1. the reaction cyclo[CH(SiH2)CHCHCHCH]* → cyclo[CH(SiH)CHCHCHCH]* + H* on Si-terminated TaSi2(10-12): optB88-vdW//rev-vdW-DF2 (remark: the same calculation in rev-vdW-DF2 missed its lab check) activation barrier relative to the adsorbed reactant 0.87 eV
2. polar orthorhombic ZrO₂, Ru_Zr: DFT-r2SCAN (remark: the spin is unsure) number of unpaired electrons in the +4 charge state 0.0, number of unpaired electrons in the +3 charge state 1, number of unpaired electrons in the +2 charge state 2, number of unpaired electrons in the +1 charge state 3, number of unpaired electrons in the 0 charge state 2, number of unpaired electrons in the -1 charge state 1
3. gaseous Sb(SiMe3)2, name: bis(trimethylsilyl)antimony: ωB97X-D3(BJ) antimony–silicon distance (centre to ligand) 2.534 angstrom, silicon–antimony–silicon angle 96 deg
4. H_i point defect near the interface of a-SiO₂ on a-InGaZnO₄, 4.0 Å from interface 2 in a-InGaZnO₄, bonded to 1 O for q = +1 and to 1 Ga for q = -1: HISS (remark: one site in one model; one charge is only metastable; the glass itself may hold the carrier; its depth differs with its charge; the same calculation in HSE06 missed its lab check) (+1/-1) charge transition level above the a-InGaZnO₄ VBM 4.33 eV
5. bare Ru(0001), reaction [C2H3N3]* + Ru(tmm)(CO)3 → [C2H3N3]Ru(tmm)(CO)2* + CO (Ru(tmm)(CO)3 = tricarbonyl(trimethylenemethane)ruthenium) at a full inhibitor layer of 1,2,4-triazole (bound by triazole → C2H3N3*; 3.8 per nm²), less one molecule per cell,, 1.57 nm² cell: r2SCAN+rVV10 Bader net atomic charge of the reacting N at the saddle point -1.23 e, Bader net atomic charge of the reacting Ru at the saddle point 0.76 e, Bader net atomic charge of the reacting C at the saddle point 0.72 e
6. gaseous [ZnH(OH)]2: PBE0-D3(BJ) Zn-L bond length (L bound through H) 1.516 angstrom, Zn-L bond length (L bound through O) 1.937 angstrom, central Zn atomic charge from intrinsic atomic orbitals 1.26 e, q_Bader(Zn), central atom 1.02 e, separation of the two central atoms 2.990 angstrom
7. gas-phase reaction GaCl2(NEtMe) → GaCl2 + NEtMe: ωB97M(2)//PBE0-D3(BJ) (remark: not checked against measurements) bond dissociation enthalpy at 298 K 318.8 kJ mol⁻¹
8. reaction Ir(EtCp)(cod)* → Ir(cyclo[CCH2CH2CHCHCH2CH2CH])(EtCp)* + H* on Ir(211), cod: 1,5-cyclooctadiene: optB88-vdW//rev-vdW-DF2 (remark: the same calculation in rev-vdW-DF2 missed its lab check) activation barrier relative to the adsorbed reactant 0.30 eV, apparent activation energy relative to the gas-phase reactant -3.86 eV
9. S_Ir in IrSi(011) (Si-terminated, site depth 0.8 Å), indexed with b < a < c, S off-site after relaxation: BEEF-vdW on rescaled rev-vdW-DF2 geometries (remark: the same calculation in rev-vdW-DF2 missed its lab check on pure metals; reference state: a whole plane shifted sideways, so it may depend on the slab's size) seg. energy (ref. like site at depth 3.5 Å, negative favors this site) -1.67 eV
10. Al(CH3)2Br adsorbed on Al-terminated Al3Ti(110): optB88-vdW//rev-vdW-DF2 (remark: the same calculation in rev-vdW-DF2 missed its lab check; an adsorbate has partly split; some starts fell apart, so it may be short-lived) adsorption energy E_ads (negative = bound) -1.15 eV, E_f (vs. Al(s), HBr(g), CH₄(g), H₂(g)) -1.21 eV
11. heavily doped Ge (Fd-3m) with B substituting for 1.56% of the host atoms (6.8×10²⁰ cm⁻³), regularly spaced neutral dopants, constrained to the pristine r2SCAN cell, no SO coupling, CBM assigned to the L point: LAK on r2SCAN geometries (remark: not checked against measurements) VBM position above EF 0.316 eV, EC − EF 1.037 eV
12. amorphous indium gallium zinc oxide with an atomic ratio of In:Ga:Zn = 3:1:1, In atom (bonded to 6 O; 3.73 Å from the defect) at an O vacancy (charge 0; the missing O was bonded to 2 In and 2 Zn; nearest metals In at 1.8 Å, Zn at 2.0 Å, Zn at 2.1 Å, In at 2.4 Å and Zn at 3.2 Å): DFT-r2SCAN (remark: such values missed their lab check, which had only other elements; a learned potential made the glass) ¹¹⁵In NQCC (C_Q) -267 MHz, electric field gradient asymmetry parameter 0.48
13. MgO in Fm-3m, As on O's site, charge +1, 2 unpaired electrons, no free-carrier scattering, 1e20 defects/cm³: PBEsol (partly with r2SCAN force constants) + T-matrix and Boltzmann transport (remark: the same calculation in r2SCAN missed its lab check on dopants that give free carriers; the defect's scattering is probably a little low; leaves out scattering by the defect's spin or reorientation) average rate of phonon scattering by defects at 2 THz from bond-stiffness changes alone 1.4 ns⁻¹, average rate of phonon scattering by defects at 3 THz from bond-stiffness changes alone 8.5 ns⁻¹, average rate of phonon scattering by defects at 4 THz from bond-stiffness changes alone 36 ns⁻¹, average rate of phonon scattering by defects at 6 THz from bond-stiffness changes alone 290 ns⁻¹, average rate of phonon scattering by defects at 8 THz from bond-stiffness changes alone 200 ns⁻¹, average rate of phonon scattering by defects at 12 THz from bond-stiffness changes alone 270 ns⁻¹
14. a-SiO₂ with an OH site density of 4.1 sites/nm², WCl5 adsorbed, surface cell area 1.45 nm²: r2SCAN+rVV10 (remark: not checked against measurements; one patch of a glass that a learned potential made; the slab has a lower form) adsorption energy of the intact molecule, negative when bound -1.17 eV
15. amorphous In-Zn-O with In:Zn = 1:1, O atom (bonded to 3 In; 2.49 Å from the defect) at interstitial H (charge +1; as a hydroxyl; nearest metals Zn at 2.5 Å, Zn at 2.5 Å, In at 2.8 Å, In at 2.9 Å and In at 3.1 Å): HSE06 on r2SCAN geometries (remark: such values missed their lab check; a learned potential made the glass) ¹⁷O quadrupolar coupling constant C_Q 5.38 MHz
16. reaction Ti(CH2)* → Ti* + CH2* on Si-terminated C54-TiSi2(111): r2SCAN+rVV10//rev-vdW-DF2 (remark: this method puts whole depositions too far uphill) energy of reaction with all species adsorbed separately 0.22 eV
17. GeCl₃⁺ formation via neutral loss of SiH₃O from GeCl₃(OSiH₃)⁺ in the gas phase: ωB97M-V//ωB97X-D3(BJ) (remark: not checked against measurements; the ion is at best metastable) dissociation energy D_0 2.26 eV
18. Ca2Ag7 in Cmcm, r2SCAN structure, axes b < a < c: r2SCAN + spin-orbit coupling ballistic-limit conductance per cross-sectional area, current crossing the (111) plane 0.433 ×10¹⁵ S/m²
19. the gas-phase ligand exchange NbBr5 + AlH3 → NbHBr4 + AlH2Br: PBE0-D3(BJ)//ωB97X-D3(BJ) (remark: not checked against measurements) heat of reaction ΔH at 298 K -64.2 kJ mol⁻¹
20. reaction [Ba(H₂O)₉]²⁺ + NO₃⁻ ⇌ [Ba(NO₃)(H₂O)₈]⁺ + H₂O in aqueous solution, ligand, in any protonation state: nitrate: ωB97M-V/C-PCM//B3LYP-D4 with no outer waters (remark: the same calculation in ωB97M-V/SMD missed its lab check) log₁₀ K_bind (25 °C) 0.5
21. fcc Rh Σ9 (221)[11̄0] symmetrical tilt grain boundary containing Cu, replacing Rh, 1.15 solute atoms per nm²: LAK + Landauer transport (remark: the same calculation in r2SCAN missed its lab check on pure metals' clean boundaries; may not be converged) increase in resistance-area product over the clean boundary 0.050 fΩ m², resistance-area product 0.446 fΩ m², mean probability of electron backscattering at the interface 50.4 %, area-normalized Landauer conductance 1.128 ×10¹⁵ S/m²
22. antipolar o-HfO₂ (100) film (Pbca, freestanding, 4 cation layers thick), 10.0 x 5.2 x 5.0 Å reference cell for hkl, uncovered surfaces: r2SCAN+rVV10 (remark: not checked against measurements; it may have no barrier to the lower form; only metastable) effective coordination number (ECN) in cation layer 1 from the surface, top and bottom averaged 5.4, effective coordination number (ECN) in cation layer 2 from the surface, top and bottom averaged 6.9
23. β-Si₃N₄, Agᵢ, net spin moment: 0 μB for charge +1, 1 μB for charge 0: DFT-r2SCAN (remark: this method missed its lab check) trap level Et − Ev (1+/0) 3.79 eV, trap depth Ec − Et (1+/0) 1.20 eV
24. wurtzite-type Al₀.₇₅Sc₀.₂₅N with boron substituted on 2.08% of the cation sites, unstressed, one Al₃₅Sc₁₂BN₄₈ SQS, uniform polarity inversion across the flat-layer hexagonal state: DFT-PBEsol (remark: the same calculation in r2SCAN+rVV10 missed its lab check; real films switch at far lower fields) Ec (intrinsic, max. path slope, forward) 13.8 MV/cm, Ec,int from the path's maximum slope, backward direction 13.6 MV/cm
25. wurtzite AlN, Sb_Al, charge +2, defect conc. 1E20 cm-3, w/o free-carrier scattering: PBEsol (partly with r2SCAN force constants) + T-matrix and Boltzmann transport (remark: the same calculation in r2SCAN missed its lab check on dopants that give free carriers) mean phonon-defect scattering rate at 2 THz (mass perturbation only) 2.4 ns⁻¹, mean phonon-defect scattering rate at 3 THz (mass perturbation only) 25 ns⁻¹, mean phonon-defect scattering rate at 4 THz (mass perturbation only) 240 ns⁻¹, mean phonon-defect scattering rate at 6 THz (mass perturbation only) 100 ns⁻¹, mean phonon-defect scattering rate at 8 THz (mass perturbation only) 65 ns⁻¹, mean phonon-defect scattering rate at 12 THz (mass perturbation only) 65 ns⁻¹
26. the reaction H2O2* → 2 OH* on Mo(110): r2SCAN+rVV10//rev-vdW-DF2 (remark: the same calculation in rev-vdW-DF2 missed its lab check; no saddle, as the path falls straight to the products; a reactant or product has no intact minimum) barrier along the proposed path, relative to the gas-phase reactant -2.03 eV
27. an O vacancy near the interface of amorphous Al2O3 on β-Ga2O3(-201), 3.4 Å into the amorphous Al2O3 from interface 2, at a site bonded to 3 Al, Fermi level at the VBM of β-Ga2O3, against O2 molecules: HISS (remark: one site in one model; not checked against measurements) formation energy, charge state +1 2.53 eV, formation energy, charge state 0 7.20 eV
28. gaseous AlCl(AsH3), name: (arsine)chloroaluminium: ωB97X-D3(BJ) zero point energy (ZPE) 0.681 eV, ω_min (harmonic) 67 1/cm, max. harmonic vib. freq. 2309 1/cm
29. Ruddlesden-Popper Sr2TiO4 with 2 Al for Ti and 1 O vacancy in 4 formula units, lowest arrangement found, stress-free, space group Cmmm, the ideal Ruddlesden-Popper cell's axes a ≤ b, single domain at 0 K and fixed strain: r2SCAN+rVV10 with PBEsol's Born charges and ε∞ (remark: this method missed its lab check) large-signal permittivity along a over ±1 MV/cm 38.4, ΔPa at E = 1 MV/cm 3.31 μC/cm2, a-axis stored energy density U at 1 MV/cm 1.63 J/cm³
30. 4H-SiC in P63mc, interstitial Ag, net spin 1 μB at charge 0 and 0 μB at charge -1, in a metastable form at charge -1: DD-r2SCAN (remark: one charge is never the lowest (negative U); such values missed their lab check) lattice relaxation energy in charge state 0, starting from the relaxed structure of charge state -1 0.51 eV, Huang–Rhys factor in charge state 0, starting from the geometry of charge state -1 11, accepting-mode phonon energy ħΩ for charge state 0, along the 0/-1 configuration coordinate 39 meV, lattice relaxation energy in charge state -1, starting from the relaxed structure of charge state 0 0.47 eV, Huang–Rhys factor in charge state -1, starting from the geometry of charge state 0 10, accepting-mode phonon energy ħΩ for charge state -1, along the 0/-1 configuration coordinate 41 meV
31. the reaction CHCHCHCHCHO* → CHCHCHCHCO* + H* on Co(0001): harmonic transition-state theory on r2SCAN+rVV10//rev-vdW-DF2 (remark: the same calculation in rev-vdW-DF2 missed its lab check on barriers; its magnetic state may differ from rev-vdW-DF2's) log10 of the forward rate constant in s⁻¹ at 200 °C 9.6, log10 of the forward rate constant in s⁻¹ at 300 °C 10.2, log10 of the forward rate constant in s⁻¹ at 400 °C 10.7, log10 of the site-normalized backward rate constant in s⁻¹ at unit coverages, 300 °C 10.2
32. amorphous In-Zn oxide (In:Zn = 1:3), Zn atom (bonded to 4 O; 3.50 Å from the defect) at interstitial H (charge +1; as a hydroxyl; nearest metals Zn at 2.3 Å, Zn at 2.4 Å, Zn at 2.4 Å, Zn at 2.6 Å and Zn at 2.6 Å): HSE06 on r2SCAN geometries (remark: such values missed their lab check; a learned potential made the glass) ⁶⁷Zn quadrupole coupling C_Q (eQV_zz/h) -20.2 MHz